First-principles data

GGA-PBEsol gives Hf3ZrN4 [Pm-3m] a bulk modulus of 287 GPa.
GGA-PBE predicts that the monoclinic Ga2O3 (100) surface (11.9-Å-thick slab) (remark: doubtful: it includes the strain energy of another functional's geometry) has a surface energy of 0.43 J/m2.
PET-OMAD-S (machine-learned potential) predicts that the 15R-ZnS (11-20) surface (5.7-Å-thick slab) has a surface energy of 0.52 J/m2.
PET-MAD-S 1.6 (machine-learned potential) predicts that ScGa2Al3N6 [Cm] has a volume of 11.4 Å³/atom.